Computed values

Q: What does r²SCAN give for the point defect Cr_{V} (8-fold site) in orthorhombic MgV4O10 [Amm2] (doped with 12.5% chromium)?
A: The spin polarization near the Fermi level is 91.03 %, the net spin magnetization integrated over the cell is 5 Bohr magnetons and the largest single-site spin moment (m_max) is 0.960 Bohr magnetons.